r²SCAN predicts that Hf6MoZn5 [Cmmm] has a density of states at the Fermi level of 0.63 per eV per atom.

r2SCAN+rVV10 predicts that monoclinic YKGeS3 [P21/m] has an electron effective mass mn* (density of states) of 1.6 m_0, a conduction band effective density of states Nc at 300 K of 5.2e+19 cm⁻³, an energy offset of the second conduction band from the first of 0.70 eV, an effective mass of holes of 0.98 m_0, a hole DOS effective mass of 3.5 m_0 and an effective DOS Nv (T = 300 K) of 1.6e+20 cm⁻³.

r2SCAN+rVV10 gives triclinic Sb6O5F8 [P1] a calculated minimum vertical band gap in the presence of SOC of 3.60 eV.

r2SCAN+U gives monoclinic AlInFeF6 [C2] a conduction-band effective mass along b of 1.4 m_0, an electron effective mass at 2° from [101] of 1.8 m_0 and an electron effective mass at 5° from [10−1] of 2.5 m_0.